With r²SCAN+rVV10, we obtain for TlLaTe4 (P4/nbm) a mass density of 6.79 g cm⁻³ and a cohesive energy of 3.67 eV per atom. Calculations on PtSbS (P213) with r²SCAN yield a magnetization M of 0.00 μ_B/atom. Calculations on AlZn3Sr3 (C2/m) with r²SCAN yield a mass density of 4.08 g cm⁻³, an energy relative to competing phases of 13 meV per atom, a cohesive energy of 2.14 eV per atom and a total DOS at the Fermi energy of 0.64 per eV per atom. Calculations on Mg3ZnS4 (P-43m) with r²SCAN yield a low-frequency dielectric constant of 6.8.